First-principles data

Crystal	Symmetry	Method	Result
rhombohedral CeRb$_{4}$S$_{8}$Tb$_{3}$	R$\bar{3}$m	r2SCAN+rVV10 shifted to the HSE06 gap	refractive index at 589 nm (E ⊥ c) 2.08; refractive index n in the crystallographic c direction at λ = 589 nm 1.99
monoclinic BiGeO$_{4}$Rb	P2$_{1}$/m	r2SCAN shifted to the HSE06 gap	refractive index n in the crystallographic c direction at λ = 589 nm 1.84; n (E ∥ b, λ = 589 nm) 1.85; index of refraction for 589 nm light polarized perpendicular to the bc-plane 1.91
NaBrO2·3H2O	P-1	r2SCAN+rVV10 shifted to the HSE06 gap	RI (λ = 589 nm, close to the ac-plane normal) 1.50; refractive index (589 nm, 46° from c) 1.58; RI at 589 nm (vibration direction 43° from a) 1.72
orthorhombic CaS$_{4}$Tm$_{2}$	Pnma	r2SCAN shifted to the HSE06 gap	refractive index n$_{a}$ at 589 nm 2.49; n (E ∥ b, λ = 589 nm) 2.52; refractive index n in the crystallographic c direction at λ = 589 nm 2.42
rhombohedral Cl$_{6}$K$_{2}$LiMo	R$\bar{3}$m	r2SCAN+U+rVV10 shifted to the HSE06 gap	refractive index at 589 nm (E ⊥ c) 1.85; refractive index n in the crystallographic c direction at λ = 589 nm 1.86
triclinic C$_{15}$H$_{14}$Cl$_{2}$CuN$_{6}$O$_{2}$	P$\bar{1}$	r2SCAN+rVV10 shifted to the HSE06 gap	refractive index (589 nm, 37° from c) 1.64; index of refraction at 13° to the b-axis for a wavelength of 589 nm 1.86; refractive index (589 nm, 53° from c) 1.87
orthorhombic C$_{8}$H$_{8}$Cl$_{4}$N$_{4}$Zn	Cmcm	r2SCAN+rVV10 shifted to the HSE06 gap	refractive index n$_{a}$ at 589 nm 1.92; n (E ∥ b, λ = 589 nm) 1.93; refractive index n in the crystallographic c direction at λ = 589 nm 1.81
monoclinic BiCsMgSe$_{3}$	P2$_{1}$/m	r2SCAN+rVV10 shifted to the HSE06 gap	refractive index (589 nm, 13° from c) 2.61; RI at 589 nm (vibration direction 32° from a) 2.88; n (E ∥ b, λ = 589 nm) 3.06
orthorhombic Fr$_{2}$Se$_{2}$Zn	Ibam	r2SCAN+rVV10 shifted to the HSE06 gap	refractive index n$_{a}$ at 589 nm 2.22; n (E ∥ b, λ = 589 nm) 2.22; refractive index n in the crystallographic c direction at λ = 589 nm 2.32
monoclinic Mg(H$_{2}$PO$_{4}$)$_{2}$·2H$_{2}$O	P2$_{1}$/c	r2SCAN+rVV10 shifted to the HSE06 gap	index of refraction for 589 nm light polarized perpendicular to the bc-plane 1.52; n (E ∥ b, λ = 589 nm) 1.55; refractive index n in the crystallographic c direction at λ = 589 nm 1.56
monoclinic AgF$_{6}$NaZn$_{2}$	C2/c	r2SCAN shifted to the HSE06 gap	n (E ∥ b, λ = 589 nm) 1.51; refractive index (589 nm, 33° from c) 1.52; RI at 589 nm (vibration direction 38° from a) 1.53
orthorhombic Ba$_{7}$N$_{6}$Ti	Pbcn	r2SCAN shifted to the HSE06 gap	refractive index n$_{a}$ at 589 nm 2.98; n (E ∥ b, λ = 589 nm) 2.94; refractive index n in the crystallographic c direction at λ = 589 nm 3.06
rhombohedral MgTe (magnesium telluride)	R3m	r2SCAN+rVV10 shifted to the HSE06 gap	refractive index at 589 nm (E ⊥ c) 2.41; refractive index n in the crystallographic c direction at λ = 589 nm 2.42
monoclinic F$_{7}$In$_{3}$Np	Cm	r2SCAN shifted to the HSE06 gap	refractive index nearly perpendicular to (100) at a wavelength of 589 nm 1.84; refractive index (589 nm, 8° from c) 2.01; n (E ∥ b, λ = 589 nm) 2.03
triclinic HO$_{12}$P$_{4}$Sm	P$\bar{1}$	r2SCAN shifted to the HSE06 gap	refractive index (589 nm, 51° from c) 1.59; RI at 589 nm (vibration direction 46° from a) 1.59; refractive index (589 nm, 47° from c) 1.62
orthorhombic C$_{4}$H$_{12}$AlF$_{5}$N$_{10}$	Fdd2	r2SCAN+rVV10 shifted to the HSE06 gap	refractive index n$_{a}$ at 589 nm 1.67; n (E ∥ b, λ = 589 nm) 1.71; refractive index n in the crystallographic c direction at λ = 589 nm 1.52